DFT results

| formula | space group | method | calculated bandgap energy [eV] |
|---|---|---|---|
| ZnAlON | Pmc21 | DFT (r2SCAN) | 2.48 |
| CuHfZrS4 | Imma | DFT (r2SCAN) | 0.00 |
| Rb3K3HgF8 | R-3m | DFT (r2SCAN) | 3.88 |
| BaIr3Sn2 | P6/mmm | DFT (r2SCAN) | 0.00 |